{"compound": "Sr3Ga2O6", "space_group": "R-3c", "system": "site: Sr2", "method": "an estimate of Ce³⁺'s light (r2SCAN+U ΔSCF and a learned potential's force constants)", "estimated Stokes shift of Ce³⁺ [eV]": 0.55, "estimated width of each of Ce³⁺'s two emission bands at 300 K [meV]": 298}
{"compound": "(10-10) FeSb3Zr5 surface", "space_group": "P63/mcm, hexagonal", "method": "RPBE", "remark": "relaxed again into space group P-62m", "adsorption energy of H by RPBE [eV]": -0.68, "adsorption energy of OH by RPBE [eV]": -1.62, "adsorption energy of H less that of OH by RPBE [eV]": 0.94}
{"compound": "InS3Si", "space_group": "P-31m, trigonal", "method": "r²SCAN", "strongest Raman line above 50 cm⁻¹ [cm⁻¹]": 257, "scattering efficiency of the strongest Raman line above 50 cm⁻¹ [10⁻⁹ per cm and steradian]": 2148.5, "scattering efficiency of all the Raman lines above 50 cm⁻¹, longitudinal ones aside [10⁻⁹ per cm and steradian]": 3119.5, "share of the strongest Raman line in the spectrum's area [%]": 69, "highest vibration at Γ, without the longitudinal shift [cm⁻¹]": 588}
{"compound": "Ga3IrLa4", "space_group": "Pmm2, orthorhombic", "method": "r2SCAN+rVV10", "magnetic moment [μB per atom]": 0.00}
{"compound": "BC15Zr16", "space_group": "Im-3m, cubic", "system": "no spin", "method": "r²SCAN", "calculated band gap [eV]": 0.00}
{"compound": "Hf4N5Ti", "space_group": "R-3m, rhombohedral", "method": "r²SCAN", "shear modulus [GPa]": 171, "Young's modulus [GPa]": 426}
{"compound": "LaPd2Pt3", "space_group": "P6/mmm, hexagonal", "method": "r²SCAN", "volume [Å³ per atom]": 18.5}
{"compound": "(102) Al4CaIrSi2 surface", "space_group": "P4/mmm, tetragonal", "method": "r²SCAN", "work function [eV]": 4.37}
{"compound": "(001) MoNb surface", "space_group": "Pm-3m, cubic", "method": "r²SCAN", "surface energy [J/m²]": 3.38}
{"compound": "Ruddlesden-Popper Ba2O4Zr", "method": "G0W0@r2SCAN", "calculated band gap by G0W0 [eV]": 5.20}
{"compound": "InMg2N4Sb", "space_group": "Pmn21, orthorhombic", "system": "start: r²SCAN", "method": "GW (G0W0@r2SCAN)", "calculated band gap [eV]": 2.55}
{"compound": "eta-carbide CFe6W6", "method": "r²SCAN", "magnetic moment [μB per atom]": 1.08}
{"compound": "C4TiV5", "space_group": "C2/m, monoclinic", "method": "r²SCAN", "shear modulus [GPa]": 114, "Young's modulus [GPa]": 293}
{"compound": "PbPdPr", "space_group": "P-62m, hexagonal", "system": "H at an interstitial site", "method": "r²SCAN", "remark": "4f moments left out", "binding energy of one added H atom [eV]": 0.52, "volume that one added H atom takes up [Å³]": 2.3, "change of the cell's net moment with one H atom added [μB]": 0.00}
{"compound": "BiS6Sc3", "space_group": "P21/m, monoclinic", "method": "r2SCAN+rVV10", "formation energy [eV per atom]": -1.74}
{"compound": "Ga2MgRu", "space_group": "Cmcm, orthorhombic", "method": "r²SCAN", "density [g/cm³]": 6.81, "energy above competing phases [meV/atom]": 72, "cohesive energy [eV/atom]": 3.72, "states at Fermi level [per eV per atom]": 0.28}